Simulation summary

monoclinic Cu6Sn5 | GGA-PBEsol | phonon energy at 50% accumulation of the 77 K electrical resistivity 11 meV
cubic WAl12 (Im-3) | r²SCAN | phonon energy at 50% accumulation of the 77 K electrical resistivity 19 meV
Hf2Pd (I4/mmm) | r²SCAN | phonon energy at 50% accumulation of the 77 K electrical resistivity 11 meV
tetragonal Sc4TiN5 (I4/mmm) | r²SCAN | phonon energy at 50% accumulation of the 77 K electrical resistivity 18 meV